DFT results

near-interface O vacancy in HfSiO4/Si(001) (interface 1: HfSiO4 on upper Si(001) face, distance into amorphous HfSiO4: 0.8 Å, nearest neighbors of site: 2 Si) was studied in r²SCAN (remark: one site in one model; shallow levels aren't counted; a nearby site is lower; a lower state of another sort isn't counted), where its stable charge across the gap of Si equals 0.00 e.